{"compound": "Si dangling bond (backed by three Si) with added NH2 near the interface of nitrided SiO2 on Si(001)", "system": "at a depth of 1.4 Å in the Si from interface 1", "method": "HISS", "remark": "one site in one model; shallow levels aren't counted; a lower structure may be missing; its depth differs with its charge", "stable charge state throughout the Si band gap [e]": 0.00}